Simulation summary

PtSi2 (Pnnm) by r2SCAN+rVV10 => N(E) within ~0.2 eV of EF 0.297 states/eV per atom
Ru2Al2Ge (P-3m1) by r²SCAN (remark: without LO-TO splitting) => maximum zone-center phonon frequency (no LO-TO splitting) 365 cm⁻¹
BaMg3C4N8 (R-3m) by GGA-PBEsol => static εr 11.8
ZrMnCoGe (F-43m), +3% isotropic strain within the (001) plane by TASK (remark: doubtful: the gap is so narrow that the bands may be crossed or inverted) => calculated electronic band gap 0.08 eV